Computed values

According to DFT-PBEsol, InGa3Al2P6 (P-4m2) (-3% biaxial strain in the (110) plane, other dimensions held) has an elastic strain energy of 23.90 meV per atom and an average in-plane stress (tensile positive) of -6.341 GPa. At the DFT-PBE level, indium monosulfide (InS) (#140) (+1.5% axial strain in the [001] direction) shows an elastic strain energy of 1.292 meV per atom and a uniaxial stress σ (positive in tension) of 1.133 GPa. At the DFT-PBEsol level, YScSi2O7 (#5) (under +5.4% shear between [010] and [100]) shows an elastic strain energy of 6.411 meV per atom and a τ_shear of 3.110 GPa. At the DFT-PBEsol level, the sodium magnesium vanadium oxide NaMgVO4 (#63) (+1% axial strain in the [001] direction) shows an elastic strain energy of 0.454 meV per atom and a uniaxial stress σ (positive in tension) of 1.383 GPa. According to DFT-PBE, rock-salt SnTe (Fm-3m) (+2% biaxial strain in the (001) plane, other dimensions held) has an elastic strain energy of 9.007 meV per atom and an average in-plane stress (tensile positive) of 2.032 GPa. According to DFT-PBEsol, PbGeCSi (#156) (-3.6% biaxial (0001) strain at constant perpendicular cell length) has an elastic strain energy of 38.42 meV per atom and an average in-plane stress (tensile positive) of -9.274 GPa. At the DFT-PBEsol level, indium nitride (InN) (biaxially strained by -0.75% in the (10-10) plane) shows an elastic strain energy of 1.264 meV per atom and an average in-plane stress (tensile positive) of -1.626 GPa. According to DFT-PBEsol, ordered Ge0.25Si0.75O2 (#71) (biaxially strained by +0.75% in the (001) plane) has an elastic strain energy of 2.038 meV per atom and an average in-plane stress (tensile positive) of 5.766 GPa. According to SevenNet-l3i5 (machine-learned potential), NbO2 (I41/amd) (-1.5% biaxial strain in the (001) plane) has an elastic strain energy of 9.841 meV per atom and an average in-plane stress (tensile positive) of -8.847 GPa. According to MACE-MPA-0 (machine-learned potential), the tantalum titanium silicide Ta3TiSi8 (#21) (-1.2% axial strain in the [010] direction) has an elastic strain energy of 2.478 meV per atom and a uniaxial stress σ (positive in tension) of -4.619 GPa. According to GFN1-xTB (tight binding), the cobalt nickel silicide Co3NiSi8 (#65) (biaxially strained by +0.5% in the (001) plane) has an elastic strain energy of 0.311 meV per atom and an average in-plane stress (tensile positive) of 0.789 GPa. At the DFT-PBEsol level, coesite (silica) (-4.5% biaxial (001) strain at constant perpendicular cell length) shows an elastic strain energy of 35.48 meV per atom and an average in-plane stress (tensile positive) of -12.03 GPa. According to PET-OMAD-S (machine-learned potential), the hafnium aluminum nitride Hf4AlN3 (#194) (biaxially strained by +1% in the (0001) plane) has an elastic strain energy of 2.711 meV per atom and an average in-plane stress (tensile positive) of 3.203 GPa. At the MACE-MPA-0 (machine-learned potential) level, a 2D slab of SnSb2Te4 (isotropic in-plane strain of +2%) shows an elastic strain energy of 4.612 meV per atom and a mean in-plane stress (σ_xx + σ_yy)/2 (negative in compression) of 1.509 N/m. At the DFT-PBEsol level, the lead titanium tantalum selenide PbTiTa2Se8 (#8) (+2.4% biaxial (001) strain at constant perpendicular cell length) shows an elastic strain energy of 10.77 meV per atom and an average in-plane stress (tensile positive) of 2.721 GPa. According to DFT-PBEsol, the cobalt gold nickel silicide CoAuNi2Si4 (#6) (biaxially strained by -3% in the (001) plane) (remark: doubtful) has an elastic strain energy of 21.41 meV per atom.